Crystal  System  Method  Remark  Shortest O–H distance between the molecule and an inhibitor (O in the molecule, H in the inhibitor) [Å]  Height of the precursor Ru atom above the topmost heavy atom of the undisturbed layer [Å]  Bader charge of the adsorbate [e]
amorphous InGaZnO4 with 6.9 OH per nm²  tricarbonyl(trimethylenemethane)ruthenium adsorbed on a full inhibitor layer of butanethiol (bound by BuSH + OH* → C4H9S* + H2O; 5.2 per nm²), 1.16 nm² cell  r2SCAN+rVV10  one patch of a glass that a learned potential made; the slab has a lower form  2.44  0.5  -0.01